compound  method  r(Mo···P) of the scissile bond in the transition structure [Å]  imaginary frequency of the transition state (magnitude, rigid slab) [cm^-1]  net atomic Bader charges summed over the adsorbate in the transition state [e]  ZPE difference between transition state and initial state [eV]
the reaction Mo(PF3)6* → Mo(PF3)5* + PF3* on Si-terminated tetragonal MoSi2(112)  rev-vdW-DF2  3.65  37  -0.31  -0.05
the reaction Mo(PF3)6* → Mo(PF3)5* + PF3* on Si-terminated Mo3Si(110)  rev-vdW-DF2  3.81  30  -0.27  -0.05